Calculations on gallium-site aluminum in GaTi₂ (space group I4/mmm) (1 in 9) with r2SCAN meta-GGA yield a lattice constant a of 3.185 Å, a lattice constant c of 9.591 Å, a mean distance from the doped site to its 8 nearest neighbours of 2.768 Å and a change in volume per atom of 0.275 %.
With HSE06 hybrid DFT, we obtain for a ZnCuNiRh(110) slab (space group F4̄3m) (6.1 Å film) a magnetic moment of 0.25 μB per atom.
Calculations on Zr3Ti3Ta2N2 (space group Fmmm) with HSE06 hybrid DFT yield a volume of 16.1 Å³ per atom.
With r2SCAN meta-GGA, we obtain for a SnY₂C(112̄0) slab (space group P6₃/mmc) (7.2 Å film) a work function of 2.14 eV.
Calculations on a VMg₅O₆(010) slab (space group C2/m) (9.0 Å film) with mBEEF (remark: doubtful: it includes the strain energy of another functional's geometry) yield a surface energy of 2.32 J/m².
With DFT (PBEsol), we obtain for a film, in (110) orientation, of Cu₂RhMg₃ (about 9 Å thick) a work function of 4.01 eV.
With DFT (PBEsol), we obtain for the (010) surface of TiW2NbO8 (space group Imm2) (3.4 Å film) a work function of 5.21 eV.
Calculations on AlNb (space group P4/nmm) with DFT (PBEsol) yield a density of states within about 0.4 eV of the Fermi level of 0.710 states/eV per atom, a shear modulus (Hill average) of 57.72 GPa, a Young's modulus (Hill average) of 151.3 GPa, an elastic constant C11 of 187.5 GPa, an elastic constant C12 of 107.8 GPa and an elastic constant C13 of 88.85 GPa.
Calculations on a neutral copper vacancy defect in GaSn₂CuO₄ (space group C2/m) (32-atom cell, from the pure elements) with MACE-MPA-0+D3(BJ) (machine-learned potential) yield a formation energy of 0.26 eV.
Calculations on AuAgY₃La (space group I4/mmm) with HSE06 hybrid DFT yield a formation energy of -0.41 eV per atom.
With PBEsol+DMFT, we obtain for Ti₆N₂O (space group P3̄1m) a largest lasting moment of a d shell in the paramagnet of 0.111 μB and a largest instantaneous moment of a d shell of 1.550 μB.
With DFT-LDA, we obtain for Al₄CoMn₃ (space group P4/mmm) a density of states within about 0.4 eV of the Fermi level of 0.554 states/eV per atom, a spin polarisation near the Fermi level of -34.79 % and a largest spin moment on one atom of 2.698 μB.
Calculations on Al substituting for Ge in Zr4AuGe (space group P4/mcc) (1 in 4) with DFT (PBEsol) yield a substitution energy of 1.29 eV.
Calculations on selenium-site bromine (site 4 of 4) in PdPt₅Se₁₂ (space group C2/m) (1 in 24) with rVV10 yield a substitution energy of -0.08 eV.
Calculations on SnMnAg₂Br₆ (space group R3̄) with DD-r2SCANH yield a calculated band gap of 3.57 eV.
Calculations on a neutral tantalum vacancy defect (next to 12 Al) in Al₅CuTa₂ (space group P4/mmm) (32-atom cell) with r2SCAN meta-GGA yield a mean outward shift of the defect site's first shell of neighbours of 0.042 Å and a largest shift of a host atom of 0.497 Å.
Calculations on ZrTiCrN₃ (space group I4mm) with PBEsol+DMFT yield a largest lasting moment of a d shell in the paramagnet of 2.306 μB and a largest instantaneous moment of a d shell of 2.759 μB.
With optB88-vdW, we obtain for a V₃P(110) slab (space group I4̄) (13.1 Å film) a density of states within about 0.2 eV of the Fermi level of 0.966 states/eV per atom.
With HSE06 hybrid DFT, we obtain for Ge₆SSe₂Te₃ (space group P1) a calculated widest gap near the Fermi level of 0.668 eV and a calculated gap between filled and empty levels of 0.668 eV.
Calculations on barium-site calcium in InWBa₂O₆ (space group Fm3̄m) (1 in 8) with BLYP (remark: doubtful: it includes the strain energy of another functional's geometry) yield a substitution energy of 0.75 eV.
Calculations on a film, in (110) orientation, of PtGe₂ (about 11 Å thick, with Ni for the outermost Pt) with r2SCAN meta-GGA yield a calculated band gap of 0.00 eV.
Calculations on a VMoTiO₆(100) slab (space group P4₂nm) (4.7 Å film) with r2SCAN meta-GGA yield a surface energy of 1.10 J/m².
With DFT-LDA, we obtain for a neutral nickel vacancy defect in Al₅NiPdCa (space group Imm2) (32-atom cell) a density of states within about 0.4 eV of the Fermi level of 0.363 states/eV per atom.
Calculations on a sheet of TiMoS4 (space group Cm) (2 layers) with rev-vdW-DF2 yield a cleavage energy of 0.42 J/m².